Calculated properties

crystal	space group	functional	remark	result
Pd15CuIn4	P4/mmm, No. 123	r2SCAN	-	V/N 15.6 Å³ per atom
Ni4PtIn	F-43m, No. 216	r2SCAN + SOC	-	spin magnetization 0.26 T
Ca2LaNi4In2	C2/m	r2SCAN	-	NN Ni–Ni separation 2.49 angstrom; Ni–In nearest-neighbor distance 2.59 angstrom; La–Ni nearest-neighbor distance 2.74 angstrom; Ca–Ni nearest-neighbor distance 2.96 angstrom
K2NiF4-type SrLaCoO4	I4mm, No. 107	r2SCAN + SOC	-	r2SCAN E_g w/ SOC 0.39 eV
KAuPuS3	Cmcm, No. 63	r2SCAN+rVV10	-	principal EFG component V_zz at the K site -0.83 ×10²¹ V/m²; η_Q(K) 0.39; abs(C_Q) for K 1.21 MHz; max. NQR freq. (K) 0.619 MHz
BaPd6As2	P4/mmm	r2SCAN	-	ratio of absorption cross-section to particle volume for a small sphere suspended in water at wavelengths of 400 to 700 nm 22 μm²/μm³; ratio of absorption cross-section to particle volume for a small sphere suspended in water at wavelengths of 700 to 1350 nm 5.0 μm²/μm³
Ba2LaPaAs4	P2/m, No. 10	r2SCAN+rVV10	-	V/N 31.2 Å³ per atom
CsNd2CuSe4	Cmcm, No. 63	r2SCAN+rVV10 shifted to the HSE06 gap	4f levels left out	theoretical absorption edge offset above E_g 1.21 eV; photon energy at which the direct absorption coefficient reaches 10 μm⁻¹ 3.10 eV; linear absorption coefficient (direct transitions, 589 nm) 0.98 per μm; theoretical maximum power conversion efficiency of a 0.5 μm thick solar cell from direct absorption 14.5 %